Ga2AlB2Sb5 (R3m); r2SCANh; mean atomic volume: 24 Å³/atom